According to r2SCAN+rVV10, Mo at the coincidence interface of Rh(111) with two sheets of graphene (most stable site, one solute atom per 0.81 nm², matched at 13:16 surface cells, rotated by 13.9°, graphene strained by -1.6% and -1.6%) (remark: an idealized interface, with no sites tried inside the graphene) has a shortest Mo-Rh distance from the solute of 2.59 Å, a Bader charge on the Mo solute atom of 1.14 e, a Hirshfeld magnetic moment of the Mo solute of 0.00 μ_B and a Mo solute Voronoi volume of 13.2 Å3.